Simulation summary

Mg1 N2 Ti1 [R$\bar{3}$m, rhombohedral] by r²SCAN+rVV10 => magnetic moment 0.00 μB per atom